{"formula": "RuPdGaAl", "sg": "F4̄3m", "xc": "PBEsol", "DOS near E_F (about ±0.2 eV) [states/eV per atom]": 0.379, "Fermi-surface average of v_F [10⁵ m/s]": 4.799, "isotropic shear modulus μ (Hill approximation) [GPa]": 72.54, "polycrystalline Young's modulus (Hill) [GPa]": 194.1, "elastic constant C11 [GPa]": 256.6, "elastic constant C12 [GPa]": 170.3}